Al2GeSe (I-42d); an optimally tuned hybrid (PBE-based, with a spin-orbit correction); calculated E_g,dir − E_g,fund (OT hybrid functional) 0.12 eV